AlN (aluminium nitride), Hf substitutional on Al complexed with H at an interstitial site, charge 0, Cs symmetry, local vibrational mode: the highest of 3, mainly a stretch of Hf-H | r2SCAN | share of the mode's kinetic energy (on the defect's H) 0.99 | angle of the motion from the c axis (for the defect's H) 76 degrees